First-principles data

IrLaSi₃ (No. 107) (-0.75% biaxial strain in the (110) plane) was studied in AM05, where its theoretical band-gap energy equals 0.00 eV. In the lab, unstrained IrLaSi3 (I4mm) shows a band gap of 0 eV (a metal, no gap). Within r2SCAN+D3(BJ), SnHfS₄ (No. 164) (+1.6% uniaxial strain along [11-20]) is found to have a theoretical band-gap energy of 1.34 eV. Within vdW-DF-cx, PtIrW₅Nb (No. 25) is found to have a theoretical band-gap energy of 0.00 eV. Within PBEsol, NaYZr2O6 (Pmm2) (on the lattice of NaLaZr2O6) is found to have a theoretical band-gap energy of 3.27 eV. Within PBEsol, CoScO₃ perovskite (at 3 GPa) is found to have a theoretical band-gap energy of 0.55 eV. Within HSE06@PBE, Mg3ZnO4 (P4/mmm) is found to have a theoretical band-gap energy of 4.55 eV. rutile germanium dioxide (No. 136) was studied in RPBE+D3, where its theoretical band-gap energy equals 1.08 eV. Measurements on GeO2 (P42/mnm) find a band gap of 4.68 eV (rutile). CoV2RuO6 (R3) (+2% biaxial strain in the (0001) plane, other dimensions held) was studied in rSCAN (remark: doubtful), where its theoretical band-gap energy equals 0.00 eV.